When AgBa$_{2}$Sr (Pnma, No. 62) is calculated with r2SCAN+SOC, the near-Fermi-level density of states (DOS, window half-width ≈ 0.4 eV) is 1.174 states/eV per atom.